Computed values

According to DFT (r2SCAN), F_i at the (131) twin boundary in TiSi₂ (C54) (1.37 nm⁻² solute, setting a < b < c) has a shortest F–Si interatomic distance of 1.83 Å, a shortest F–Ti interatomic distance of 2.09 Å, a F solute Bader net charge of -0.94 e and an expansion normal to the boundary relative to the clean boundary of 0.14 Å.